DFT results

Compound; Method; Log10 of the islands per cm²; Seed left bare at 1 ML [%]
Pd deposited on Rh(100) at 440 K and 0.1 ML/s; PBE barriers and bonds in kinetic Monte Carlo; 12.38; 11.0
homoepitaxial growth of Ag on Ag(100) strained by +2%, at 410 K and a flux of 100 ML s⁻¹; PBE barriers and bonds in kinetic Monte Carlo; 12.75; 5.30
homoepitaxial growth of Cu on Cu(100) strained by +2%, at 325 K and a flux of 0.1 ML s⁻¹; PBE barriers and bonds in kinetic Monte Carlo; 12.94; 6.44
Au on the Pd(100) seed (−2% strain, 0.5 ML/s deposition at 320 K); PBE barriers and bonds in kinetic Monte Carlo; 12.77; 5.22
Rh deposited on Rh(100) at 670 K at a rate of 1.2 ML/s; PBE barriers and bonds in kinetic Monte Carlo; 12.46; 8.47
homoepitaxial growth of Al on Al(100) strained by −2%, at 285 K and a flux of 0.5 ML s⁻¹; PBE barriers and bonds in kinetic Monte Carlo; 13.01; 9.10
Pd deposited on Pd(100) at 425 K at a rate of 0.2 ML/s; PBE barriers and bonds in kinetic Monte Carlo; 12.65; 12.2